We ran r2SCAN+U on a (1 2 1) slab of La3VO5(OH)3 (space group #11) (terminated by H (out of VO2H), with O (out of O2H), OH (out of O2H), 4 O, VO2 (out of VO2H) and 3 La beneath) and found that its theoretical energy gap at the surface is 1.54 eV.

When the (11-2) surface of Ba6TeSe2S3 (space group C2/m) (ending in Ba over Ba4TeSe2S3) is calculated with r2SCAN+rVV10, the theoretical energy gap at the surface is 2.04 eV.